First-principles data

formula; case; functional; remark; result
β-Si3N4(0001) with 6.0 NH2 and 6.0 NH per nm²; "reaction N-MoCl4* + NH3 + NH3 → N-MoCl3(NH2)* + NH3·HCl (co-reactant's ligand exchange; following N-H* + MoCl5 → N-MoCl4* + HCl; the grafted Mo is bonded to one N of the surface; one surface proton has also moved), 1.50 nm² cell"; r2SCAN+rVV10; not checked against measurements; "E_ads of both co-adsorbed molecules before reaction (negative if bound) -1.35 eV; reaction energy excluding product desorption (separated reactants to adsorbed products) -0.74 eV"
Si(111):H (1 H per top Si); etch step (*Si)SiF3 + HF(g) + H2O(g) → *SiH + H2O(g) + SiF4(g) (HF breaking the last Si-Si back bond, with H2O as the proton's relay), 1.15 nm² cell; r2SCAN+rVV10; not checked against measurements; "ΔE_ads of the co-adsorbed reactant pair (negative if favorable) -0.82 eV; E(separated products) − E(separated reactants) -1.23 eV; final-state energy relative to the separated reactants (products still adsorbed) -1.57 eV; energy change on desorption of both gaseous product molecules 0.34 eV"
SiO2(101) (α-cristobalite) with a surface hydroxyl density of 4.9 nm⁻² in the form of single silanols; etch step (*O)3Si(OH) + HF(g) + HF(g) → (*O)2SiF(OH) + *OH + HF(g) (HF breaking the Si-O back bond, with a second HF as the proton's relay), 1.63 nm² cell; ωB97M-V//r2SCAN+rVV10 with a CCSD(T) cluster correction; not checked against measurements; "pre-reaction coadsorption energy of both molecules, negative when bound -1.17 eV; E_rxn, isolated reactants to isolated products 0.06 eV; E(adsorbed products) − E(separated reactants) -0.46 eV"
dimerized Si0.5Ge0.5(100)-(2×1) with all dimer atoms singly capped by hydrogen; etch step (*Ge)2(*GeH)Si(OH) + H2O(g) + H2O(g) → (*Ge)(*GeH)Si(OH)2 + *GeH + H2O(g) (H2O breaking the Si-Ge back bond, with a second H2O as the proton's relay), at the Si that starts bonded to O at 1.66, Ge at 2.39, Ge at 2.39 and Ge at 2.46 Å, whose 2.39 Å bond breaks, 1.22 nm² cell; HSE06-D3(BJ)//r2SCAN+rVV10; "not checked against measurements; one random arrangement of the alloy"; "ΔE_ads of the co-adsorbed reactant pair (negative if favorable) -0.92 eV; E(separated products) − E(separated reactants) -0.20 eV; reaction energy from separated reactants to separated products at the most favorable site found -0.25 eV; final-state energy relative to the separated reactants (products still adsorbed) -0.58 eV; E_des of the gaseous product 0.38 eV"
SiC (4H polytype, (0001) surface, one OH on every top Si); etch step (*C)3Si(OH) + HF(g) + H2O(g) → (*C)3SiF + H2O(g) + H2O(g) (HF replacing OH, with H2O as the proton's relay), 0.98 nm² cell; r2SCAN+rVV10; "not checked against measurements; on the hexagonally stacked one of this polytype's two terraces"; "ΔE_ads of the co-adsorbed reactant pair (negative if favorable) -1.08 eV; E(separated products) − E(separated reactants) -0.16 eV; final-state energy relative to the separated reactants (products still adsorbed) -1.27 eV; energy change on desorption of both gaseous product molecules 1.11 eV"
germanium (100) surface in the 2×1 reconstruction with one hydrogen atom at each end of every dimer; "etch step (*Ge)2GeF2 + HF(g) + H2O(g) → (*Ge)GeF3 + *GeH + H2O(g) (HF breaking the Ge-Ge back bond, with H2O as the proton's relay; once the site has reacted with 1 HF), 1.28 nm² cell"; HSE06-D3(BJ)//r2SCAN+rVV10; not checked against measurements; "ΔE_ads of the co-adsorbed reactant pair (negative if favorable) -0.87 eV; E(separated products) − E(separated reactants) 0.06 eV; final-state energy relative to the separated reactants (products still adsorbed) -0.26 eV; E_des of the gaseous product 0.32 eV"
fluorinated monoclinic ZrO2(-111), with 18.0 F per nm²; etch step *ZrF4 + *O + HF(g) + HF(g) → *ZrF4-F + *O-H + HF(g) (HF splitting its H-F bond over ZrF4 and O, with a second HF as the proton's relay), at a site with one Zr that starts bonded to O at 1.97, O at 1.99, O at 2.24, F at 2.02, F at 2.07, F at 2.16 and F at 2.36 Å, 1.33 nm² cell; rev-vdW-DF2//r2SCAN+rVV10; "not checked against measurements; the surface is metastable, as it has a lower form"; "ΔE_ads of the co-adsorbed reactant pair (negative if favorable) -1.10 eV; E(separated products) − E(separated reactants) 0.56 eV; final-state energy relative to the separated reactants (products still adsorbed) 0.09 eV; E_des of the gaseous product 0.46 eV"
InP(100)-(2×2), ending in P dimers with one H each; etch step *In + *PH + HF(g) + H2O(g) → *In-F + *PH-H + H2O(g) (HF splitting its H-F bond over In and PH, with H2O as the proton's relay), 1.39 nm² cell; HSE06-D3(BJ)//r2SCAN+rVV10; not checked against measurements; "pre-reaction coadsorption energy of both molecules, negative when bound -1.00 eV; E_rxn, isolated reactants to isolated products -0.35 eV; E(adsorbed products) − E(separated reactants) -0.81 eV; energy to desorb the gaseous product 0.45 eV"
GaN(0001), with three Cl for every four top Ga atoms; etch step *GaCl2 + *N + HF(g) + H2O(g) → *GaCl2-F + *N-H + H2O(g) (HF splitting its H-F bond over GaCl2 and N, with H2O as the proton's relay), 1.05 nm² cell; HSE06-D3(BJ)//r2SCAN+rVV10; "not checked against measurements; other bonds change too; the polar slab has an unscreened field"; pre-reaction coadsorption energy of both molecules, negative when bound -1.51 eV
chlorinated rutile TiO2(110) surface with 2.6 terminal and 2.6 bridging Cl atoms per nm²; etch step *TiCl + *O + HF(g) + HF(g) → *TiCl-F + *O-H + HF(g) (HF splitting its H-F bond over TiCl and O, with a second HF as the proton's relay), 1.15 nm² cell; HSE06-D3(BJ)//r2SCAN+rVV10; "not checked against measurements; includes the strain of a crowded layer; sensitive to the slab's thickness"; pre-reaction coadsorption energy of both molecules, negative when bound -1.27 eV
hydroxylated m-HfO2 (001) surface, bridging OH density 7.6 nm⁻²; etch step *Hf + *OH + HF(g) + H2O(g) → *Hf-F + H2O(g) + H2O(g) (HF turning OH into H2O, with H2O as the proton's relay), 1.06 nm² cell; RPBE//r2SCAN+rVV10; not checked against measurements; "pre-reaction coadsorption energy of both molecules, negative when bound -0.52 eV; E_rxn, isolated reactants to isolated products -0.28 eV; E(adsorbed products) − E(separated reactants) -0.89 eV"
AlN(0001) surface with three quarters of its outermost Al atoms capped by NH2 and the remainder by NH3; etch step *Al + *NH2 + HF(g) + NH3(g) → *Al-F + NH3(g) + NH3(g) (HF turning NH2 into NH3, with NH3 as the proton's relay), 1.00 nm² cell; RPBE//r2SCAN+rVV10; "not checked against measurements; the polar slab has an unscreened field"; "ΔE_ads of the co-adsorbed reactant pair (negative if favorable) -0.55 eV; E(separated products) − E(separated reactants) -1.95 eV; final-state energy relative to the separated reactants (products still adsorbed) 1.38 eV"